Computed values

rhombohedral Co2NiCu (R3m) (+2.4% biaxial strain in the (10-10) plane) was studied in PBEsol, where its strain normal to the (10-10) plane equals -1.737 %. Within PBE, rhombohedral ScInN2 (R-3m) (+2% biaxial strain in the (10-10) plane) is found to have a strain normal to the (10-10) plane of -1.146 %.